DFT results

hydroxylated (-111) face of monoclinic-phase HfO2 bearing 2.3 terminal and 2.3 bridging OH groups per square nanometer, surface Hf atom (bonded to 6 O, and to Br of the adsorbate; 2.0 Å below the adsorbate-free surface's top heavy atom) beside reacted HBr (split into Br (on Hf) and H (on O)), 0.76 nm⁻² coverage | PBEsol ΔSCF on r2SCAN+rVV10 geometries (remark: its lab check passed, but had no case like this; its calibration, in a metal, may not carry over; other products may be lower; less sure for a transition metal in a compound) | core-level Hf 4f7/2 binding energy (from the vacuum level of the adsorbate-free surface, calibrated to one measured line) 21.11 eV
aqueous cleavage of the Ge-Ge bond of GeH2(GeH3)-GeH3 (a cluster model of germanium) by two HF, extra explicit H2O: 3, etchant: 1 mol/L, preassociated, pathway: direct, no adduct | r2SCAN-D4/SMD//B3LYP-D4 (remark: this method missed its lab check; ωB97M-V's barriers for Ge and SiGe are far above those from measured etch rates) | Gibbs energy barrier at 25 °C (largest rise from the reactants or any minimum reached first) 158.9 kJ/mol | log10 of the Eyring rate per bond in s⁻¹ (25 °C, 1 mol/L of preassociated etchant) -15.0
yttrium-doped HfO2 in the polar Pca2_1 phase, Y on 12.5% of cation sites with compensating V_O on 3.12% of O sites, (001) film, 0% biaxial strain, Hf28Y4O62 SQS cell, single domain, axis 1 = long axis, axis 3 ∥ P (fluorite reference) | DFT (LDA) (remark: not checked against measurements) | piezoelectric constant d33,f of a clamped film (along its normal) -1.94 pm/V
gas-phase DEA reaction CH2ClI + e⁻ → CH2Cl⁻ + I | CCSD(T)//ωB97X-D3(BJ) (remark: not checked against measurements) | thermochemical threshold energy at 0 K 1.40 eV